First-principles data

Fe2 Ni3 Pt3 (P-4m2) ((001) in-plane biaxial strain of -3%) was studied in PET-OMat-S (machine-learned potential), where its volume per atom equals 12.4 Å³ per atom.